DFT results

Within HISS, a chromium atom occupying a silicon lattice site in beta-silicon carbide (net spin 1 μB at charge +1 and 2 μB at charge 0) (remark: such barriers missed their lab check, and real ones can be far lower) is found to have a classical thermal barrier for hole capture from the 1D configuration-coordinate model, starting charge state 0 of 0.05 eV and a Marcus-theory energy barrier to hole capture, initial charge 0 of 0.05 eV.
Within HSE06 hybrid DFT, interstitial cobalt neighboring carbon at a substitutional site in silicon (net spin 2 μB at charge +1 and 1 μB at charge 0) (remark: the pair isn't bound at some charges; from an extrapolated curve; such barriers missed their lab check, and real ones can be far lower) is found to have a classical thermal barrier for hole capture from the 1D configuration-coordinate model, starting charge state 0 of 0.10 eV.
Within HISS, an indium vacancy neighboring an aluminum atom occupying a zinc lattice site in IGZO in P2/m, No. 10 (with its cations ordered, on the In site with 6 O neighbours at a mean 2.19 Å, net spin 1 μB at charge -1 and 0 μB at charge -2) (remark: such barriers missed their lab check, and real ones can be far lower) is found to have a classical barrier for electron capture at charge state -1 (configuration-coordinate diagram) of 0.11 eV, a Marcus activation energy for electron capture by the defect in charge state -1 of 0.13 eV and a Marcus-theory energy barrier to hole capture, initial charge -2 of 0.06 eV.
Within HSE06 hybrid DFT, interstitial hydrogen neighboring a silicon vacancy in beta-silicon nitride (net spin 1 μB at charge -2 and 0 μB at charge -3) (remark: one charge is never the lowest (negative U); from an extrapolated curve; such barriers missed their lab check, and real ones can be far lower) is found to have a classical thermal barrier for hole capture from the 1D configuration-coordinate model, starting charge state -3 of 2.30 eV.
Antisite selenium on the zinc sublattice in zinc selenide (net spin 1 μB at charge +1 and 0 μB at charge 0) was studied in r2SCAN meta-GGA (remark: from an extrapolated curve; such barriers missed their lab check, and real ones can be far lower), where its classical barrier for electron capture at charge state +1 (configuration-coordinate diagram) equals 0.41 eV.
An indium vacancy neighboring a zinc atom occupying an indium lattice site in cubic indium oxide (on the In site with 6 O neighbours at a mean 2.18 Å and the In site with 6 O neighbours at a mean 2.19 Å, net spin 3 μB at charge +1 and 2 μB at charge 0) was studied in DD-r²SCAN (remark: the same atoms are lower as another defect; the spin is unsure; the carrier changes its orbital on the way; the host also self-traps holes; from an extrapolated curve; such barriers missed their lab check, and real ones can be far lower), where its classical thermal barrier for hole capture from the 1D configuration-coordinate model, starting charge state 0 equals 0.02 eV.
Within HSE06 hybrid DFT, a silver atom occupying an indium lattice site in indium phosphide (net spin 1 μB at charge -1 and 0 μB at charge -2) (remark: such barriers missed their lab check, and real ones can be far lower) is found to have a classical barrier for electron capture at charge state -1 (configuration-coordinate diagram) of 0.53 eV, a Marcus activation energy for electron capture by the defect in charge state -1 of 0.66 eV and a Marcus-theory energy barrier to hole capture, initial charge -2 of 0.52 eV.
Interstitial hydrogen neighboring a magnesium atom occupying an aluminum lattice site in aluminum nitride (net spin 1 μB at charge -1 and 0 μB at charge -2) was studied in DD-r²SCAN (remark: one charge is never the lowest (negative U); the pair isn't bound at some charges; from an extrapolated curve; such barriers missed their lab check, and real ones can be far lower), where its classical thermal barrier for hole capture from the 1D configuration-coordinate model, starting charge state -2 equals 1.74 eV.
Within r2SCAN meta-GGA, a molybdenum atom occupying a gallium lattice site in beta-gallium oxide (on the Ga site with 6 O neighbours at a mean 2.00 Å, net spin 2 μB at charge +1 and 3 μB at charge 0) (remark: the host also self-traps holes; from an extrapolated curve; such barriers missed their lab check, and real ones can be far lower) is found to have a classical thermal barrier for hole capture from the 1D configuration-coordinate model, starting charge state 0 of 0.64 eV.
Interstitial hydrogen neighboring a manganese atom occupying a gallium lattice site in gallium nitride (net spin 3 μB at charge +2 and 4 μB at charge +1) was studied in r2SCAN meta-GGA (remark: the pair isn't bound at some charges; the carrier changes its orbital on the way; from an extrapolated curve; such barriers missed their lab check, and real ones can be far lower), where its classical barrier for electron capture at charge state +2 (configuration-coordinate diagram) equals 0.95 eV, its Marcus activation energy for electron capture by the defect in charge state +2 equals 1.10 eV and its Marcus-theory energy barrier to hole capture, initial charge +1 equals 0.08 eV.
A carbon atom occupying an oxygen lattice site in tetragonal rutile tin dioxide (net spin 1 μB at charge +3 and 0 μB at charge +2) was studied in DD-r²SCAN (remark: it has rearranged away from the named sites; the same atoms are lower as another defect; the carrier changes its orbital on the way; one vibration describes it poorly; from an extrapolated curve; such barriers missed their lab check, and real ones can be far lower), where its classical barrier for electron capture at charge state +3 (configuration-coordinate diagram) equals 0.14 eV, its Marcus activation energy for electron capture by the defect in charge state +3 equals 0.05 eV and its Marcus-theory energy barrier to hole capture, initial charge +2 equals 0.02 eV.
C on O's site next to F on O's site in α-quartz SiO2 in P3221 (net spin 0 μB at charge +3 and 1 μB at charge +2) was studied in HISS (remark: one charge is never the lowest (negative U); the pair isn't bound at some charges; an unsure charge correction; such barriers missed their lab check, and real ones can be far lower), where its classical thermal barrier for hole capture from the 1D configuration-coordinate model, starting charge state +2 equals 0.00 eV and its Marcus-theory energy barrier to hole capture, initial charge +2 equals 0.00 eV.
Within DD-r²SCAN, a niobium atom occupying an aluminum lattice site in sapphire (alumina) (net spin 2 μB at charge 0 and 3 μB at charge -1) (remark: such barriers missed their lab check, and real ones can be far lower) is found to have a classical barrier for electron capture at charge state 0 (configuration-coordinate diagram) of 0.79 eV and a Marcus activation energy for electron capture by the defect in charge state 0 of 0.73 eV.
Within DD-r²SCAN, a carbon atom occupying an oxygen lattice site in baddeleyite (zirconia) (on the O site with 3 Zr neighbours at a mean 2.09 Å, net spin 0 μB at charge +6 and 1 μB at charge +5) (remark: it has rearranged away from the named sites; one charge is never the lowest (negative U); an unsure charge correction; the host also self-traps holes; such barriers missed their lab check, and real ones can be far lower) is found to have a classical thermal barrier for hole capture from the 1D configuration-coordinate model, starting charge state +5 of 0.17 eV and a Marcus-theory energy barrier to hole capture, initial charge +5 of 0.26 eV.
An oxygen vacancy neighboring a strontium atom occupying a hafnium lattice site in monoclinic hafnium oxide (on the O site with 3 Hf neighbours at a mean 2.08 Å, net spin 0 μB at charge 0 and 1 μB at charge -1) was studied in DD-r²SCAN (remark: from an extrapolated curve; such barriers missed their lab check, and real ones can be far lower), where its classical barrier for electron capture at charge state 0 (configuration-coordinate diagram) equals 0.03 eV.
Within HISS, a boron atom occupying a germanium lattice site in alpha-quartz germanium dioxide (net spin 2 μB at charge +1 and 1 μB at charge 0, in a metastable form at charge 0) (remark: the same atoms are lower as another defect; the carrier changes its orbital on the way; a real capture probably passes through an excited state; from an extrapolated curve; such barriers missed their lab check, and real ones can be far lower) is found to have a classical thermal barrier for hole capture from the 1D configuration-coordinate model, starting charge state 0 of 0.06 eV.
Within HISS, a gold atom occupying a titanium lattice site in rutile titanium dioxide (net spin 1 μB at charge -2 and 0 μB at charge -3, in a metastable form at charge -2) (remark: depends on the cell's size; a lower state was found; such barriers missed their lab check, and real ones can be far lower) is found to have a classical barrier for electron capture at charge state -2 (configuration-coordinate diagram) of 0.00 eV and a Marcus activation energy for electron capture by the defect in charge state -2 of 0.00 eV.
Within HISS, a scandium atom occupying a hafnium lattice site in hafnium silicate in I4₁/amd, No. 141 (net spin 1 μB at charge 0 and 0 μB at charge -1) (remark: the same atoms are lower as another defect; from an extrapolated curve; such barriers missed their lab check, and real ones can be far lower) is found to have a classical thermal barrier for hole capture from the 1D configuration-coordinate model, starting charge state -1 of 0.04 eV and a Marcus-theory energy barrier to hole capture, initial charge -1 of 0.06 eV.
Interstitial W in zinc-blende GaAs in F-43m (net spin 3 μB at charge +3 and 2 μB at charge +2) was studied in HSE06 hybrid DFT (remark: from an extrapolated curve; such barriers missed their lab check, and real ones can be far lower), where its classical barrier for electron capture at charge state +3 (configuration-coordinate diagram) equals 1.69 eV.
Within DD-r²SCAN, an arsenic atom occupying a tellurium lattice site in cadmium telluride (net spin 1 μB at charge 0 and 0 μB at charge -1) (remark: one charge is never the lowest (negative U); from an extrapolated curve; such barriers missed their lab check, and real ones can be far lower) is found to have a classical barrier for electron capture at charge state 0 (configuration-coordinate diagram) of 0.83 eV, a classical thermal barrier for hole capture from the 1D configuration-coordinate model, starting charge state -1 of 0.04 eV and a Marcus-theory energy barrier to hole capture, initial charge -1 of 0.01 eV.
W on Hf's site next to interstitial H in HfZrO4 in Pc (net spin 1 μB at charge 0 and 2 μB at charge -1, in a metastable form at charge -1) was studied in HISS (remark: the carrier changes its orbital on the way; one vibration describes it poorly; such barriers missed their lab check, and real ones can be far lower), where its classical barrier for electron capture at charge state 0 (configuration-coordinate diagram) equals 0.00 eV and its Marcus activation energy for electron capture by the defect in charge state 0 equals 0.00 eV.
Co on La's site in hexagonal La2O3 in P-3m1 (net spin 5 μB at charge +3 and 6 μB at charge +2) was studied in HSE06 hybrid DFT (remark: the same atoms are lower as another defect; may be a broken-symmetry spin state; the spin is unsure; the host also self-traps holes; from an extrapolated curve; such barriers missed their lab check, and real ones can be far lower), where its classical thermal barrier for hole capture from the 1D configuration-coordinate model, starting charge state +2 equals 0.08 eV and its Marcus-theory energy barrier to hole capture, initial charge +2 equals 0.08 eV.
Within DD-r²SCAN, a fluorine atom occupying an oxygen lattice site in sinoite (disilicon dinitride oxide) (net spin 1 μB at charge 0 and 0 μB at charge -1, in a metastable form at charge -1) (remark: one charge is never the lowest (negative U); such barriers missed their lab check, and real ones can be far lower) is found to have a classical barrier for electron capture at charge state 0 (configuration-coordinate diagram) of 0.17 eV and a Marcus activation energy for electron capture by the defect in charge state 0 of 0.15 eV.
A zinc atom occupying an yttrium lattice site in cubic yttrium oxide in Ia-3, No. 206 (on the Y site with 6 O neighbours at a mean 2.28 Å, net spin 3 μB at charge +2 and 2 μB at charge +1, in a metastable form at charge +2) was studied in HISS (remark: the same atoms are lower as another defect; the carrier changes its orbital on the way; the host also self-traps holes; such barriers missed their lab check, and real ones can be far lower), where its classical thermal barrier for hole capture from the 1D configuration-coordinate model, starting charge state +1 equals 0.15 eV and its Marcus-theory energy barrier to hole capture, initial charge +1 equals 0.13 eV.
A phosphorus atom occupying a sulfur lattice site in zinc blende ZnS (net spin 1 μB at charge +2 and 0 μB at charge +1) was studied in r2SCAN meta-GGA (remark: one charge is never the lowest (negative U); the spin is unsure; one charge would lose its carrier to a band; such barriers missed their lab check, and real ones can be far lower), where its classical thermal barrier for hole capture from the 1D configuration-coordinate model, starting charge state +1 equals 0.36 eV.
Within DD-r²SCAN, interstitial oxygen neighboring a silicon vacancy in zinc blende SiGe (an ordered alloy, net spin 1 μB at charge -1 and 0 μB at charge -2) (remark: the same atoms are lower as another defect; such barriers missed their lab check, and real ones can be far lower) is found to have a classical barrier for electron capture at charge state -1 (configuration-coordinate diagram) of 0.01 eV, a Marcus activation energy for electron capture by the defect in charge state -1 of 0.01 eV and a Marcus-theory energy barrier to hole capture, initial charge -2 of 0.93 eV.